Calculated properties

HISS run on Ni2PtTi2 in P4/mbm, tetragonal, (100) face, thickness t = 6.7 Å finished: density of states within about 0.2 eV of the Fermi level = 0.315 states/eV per atom
r2SCAN meta-GGA run on Hf3Mn2Pd in P4/mmm, tetragonal, (110) face, thickness t = 9.0 Å finished: density of states within about 0.2 eV of the Fermi level = 0.715 states/eV per atom, spin polarisation near the Fermi level = -10.52 %, largest spin moment on one atom = 3.482 μB
r2SCAN meta-GGA run on AlNaSi in P4/nmm, tetragonal, (100) face, thickness t = 6.2 Å finished: density of states within about 0.2 eV of the Fermi level = 0.294 states/eV per atom
r2SCAN meta-GGA run on TaTiW4 in Cmmm, orthorhombic, (100) face, thickness t = 4.5 Å finished: density of states within about 0.2 eV of the Fermi level = 1.504 states/eV per atom